Calculated properties

r2SCAN gives Al3AsSb2 in I-4m2 (uniaxial strain ε = +3% along [001]) a mean transverse strain of -0.917 %.